Calculated properties

| Formula | Symmetry | Functional | Atomic volume [Å³/atom] |
|---|---|---|---|
| Ti₃V₂Al₃ | Immm | r²SCAN | 15.6 |